Computed values

Q: What does r2SCAN-D4/SMD//B3LYP-D4 give for Ge-O bond breaking by F⁻(aq) in SiGe modeled as a Ge(SiH<sub>3</sub>)<sub>3</sub>-OH cluster (microsolvated by 3 extra waters, 1 mol/L etchant, associative route) (remark: this method missed its lab check; in ωB97M-V/SMD it lies below a neighboring minimum, so is no barrier from that side)?
A: The Gibbs energy of the second transition state relative to the separated reactants (H transfer, 25 °C) is 60.1 kJ/mol and the Gibbs energy of the third transition state relative to the separated reactants (Ge-O breaks and H transfer, 25 °C) is 69.2 kJ/mol.

Task: estimate the LC-ωPBE-D3(BJ)/SMD//B3LYP-D4 result for the aqueous Si(CH<sub>2</sub>SiH<sub>3</sub>)(OH)<sub>2</sub>-NHSiH<sub>3</sub> + H<sub>2</sub>F<sub>3</sub>⁻ reaction (Si–N cleavage, SiCN cluster model) (microsolvated by 3 extra waters, 1 mol/L etchant, associative route) (remark: this method missed its lab check; in ωB97M-V/SMD it lies below a neighboring minimum, so is no barrier from that side).
Answer: Gibbs energy of the second transition state relative to the separated reactants (Si-N breaks, 25 °C) 7.3 kJ/mol

Task: estimate the LC-ωPBE-D3(BJ)/SMD//B3LYP-D4 result for the Si(OH)<sub>3</sub>-Si(GeH<sub>3</sub>)<sub>3</sub>/HF<sub>2</sub>⁻ etch reaction (SiGe cluster model, Si-Si bond breaking, aqueous) (microsolvated by 3 extra waters, 1 mol/L etchant, associative route) (remark: this method missed its lab check; the vibrations don't confirm a saddle).
Answer: Gibbs energy of the second transition state relative to the separated reactants (Si-Si breaks, 25 °C) 59.6 kJ/mol

Q: What does PBE0-D3(BJ)/SMD//B3LYP-D4 give for the aqueous cleavage of the Si-Ge bond of SiH2-Ge on an edge of a ten-atom cage cut from silicon and capped with H, as on a (100) face, with Si elsewhere (a cluster model of SiGe) by HF2⁻ (microsolvated by 3 extra waters, 1 mol/L etchant, associative route) (remark: this method missed its lab check; no saddle was found, so a constrained structure stands in for it)?
A: The Gibbs energy of the second transition state relative to the separated reactants (Si-Ge breaks, 25 °C) is 82.3 kJ/mol.

Q: What does LC-ωPBE-D3(BJ)/SMD//B3LYP-D4 give for the aqueous cleavage of the Si-O bond of Si(CF<sub>3</sub>)(OH)<sub>2</sub>-OSiH<sub>3</sub> (a cluster model of a low-k film or a silane's monolayer) by HF<sub>2</sub>⁻ (microsolvated by 3 extra waters, 1 mol/L etchant, associative route) (remark: this method missed its lab check; in ωB97M-V/SMD it lies below a neighboring minimum, so is no barrier from that side; the vibrations don't confirm a saddle)?
A: The Gibbs energy of the second transition state relative to the separated reactants (H transfer, 25 °C) is 15.7 kJ/mol.

Task: estimate the r2SCAN-D4/SMD//B3LYP-D4 result for the aqueous cleavage of the Si-O bond of SiF3-OSi(OH)3 (a cluster model of SiO2) by F⁻ (no further explicit waters, etchant at 1 mol/L, associative path) (remark: this method missed its lab check; no saddle was found, so a constrained structure stands in for it; in ωB97M-V/SMD it lies below a neighboring minimum, so is no barrier from that side; with so few waters the separated reactants lie too high, so the etchant seems too reactive).
Answer: Gibbs energy of the second transition state relative to the separated reactants (Si-O breaks, 25 °C) 17.6 kJ/mol

Task: estimate the ωB97M-V/C-PCM//B3LYP-D4 result for the aqueous cleavage of the Si-F bond of Si(OH)3-F by water (6 further explicit waters, in pure water, associative path) (remark: this method missed its lab check; in ωB97M-V/SMD it lies below a neighboring minimum, so is no barrier from that side).
Answer: Gibbs energy of the second transition state relative to the separated reactants (H transfer, 25 °C) 41.3 kJ/mol

Task: estimate the r2SCAN-D4/SMD//B3LYP-D4 result for the aqueous cleavage of the Si-Si bond of SiH<sub>3</sub>-SiH<sub>3</sub> (a cluster model of silicon) by F⁻ (no additional explicit waters, 1 M etchant, associative pathway) (remark: this method missed its lab check; no saddle was found, so a constrained structure stands in for it; in ωB97M-V/SMD it lies below a neighboring minimum, so is no barrier from that side; with so few waters the separated reactants lie too high, so the etchant seems too reactive).
Answer: Gibbs energy of the second transition state relative to the separated reactants (Si-Si breaks, 25 °C) 9.8 kJ/mol

Task: estimate the PBE0-D3(BJ)/SMD//B3LYP-D4 result for the aqueous cleavage of the Si-N bond of Si(OH)3-NHSi(NH2)3 (a cluster model of silicon nitride) by water (helped by H3PO4) (3 further explicit waters, etchant at 1 mol/L, associative path) (remark: this method missed its lab check; in ωB97M-V/SMD it lies below a neighboring minimum, so is no barrier from that side).
Answer: Gibbs energy of the second transition state relative to the separated reactants (H transfer, 25 °C) 28.5 kJ/mol

Task: estimate the r2SCAN-D4/SMD//B3LYP-D4 result for the aqueous SiH<sub>2</sub>(GeH<sub>3</sub>)-GeH<sub>3</sub> + HF + H<sub>3</sub>O⁺ reaction (Si–Ge cleavage, SiGe cluster model) (1 M pre-complexed etchant, +3 explicit H2O, associative route) (remark: this method missed its lab check; no saddle was found, so a constrained structure stands in for it; in ωB97M-V/SMD it lies below a neighboring minimum, so is no barrier from that side).
Answer: Gibbs energy of the second transition state relative to the separated reactants (Si-Ge breaks, 25 °C) 134.5 kJ/mol

Task: estimate the PBE0-D3(BJ)/SMD//B3LYP-D4 result for the aqueous cleavage of the Si-N bond of SiF3-N(CH3)2 (a cluster model of SiCN) by HF (3 further explicit waters, etchant at 1 mol/L, associative path) (remark: this method missed its lab check; in ωB97M-V/SMD it lies below a neighboring minimum, so is no barrier from that side).
Answer: Gibbs energy of the second transition state relative to the separated reactants (2 H transfers, 25 °C) 9.3 kJ/mol

Q: What does LC-ωPBE-D3(BJ)/SMD//B3LYP-D4 give for the wet-etch step in which HF cleaves the Si-O bond of Si(C<sub>6</sub>H<sub>5</sub>)(OH)<sub>2</sub>-OSiH<sub>3</sub>, a cluster representing a low-κ film or a silane monolayer, in aqueous solution (microsolvated by 3 extra waters, 1 mol/L etchant, associative route) (remark: this method missed its lab check; in ωB97M-V/SMD it lies below a neighboring minimum, so is no barrier from that side)?
A: The Gibbs energy of the second transition state relative to the separated reactants (H transfer, 25 °C) is 38.8 kJ/mol.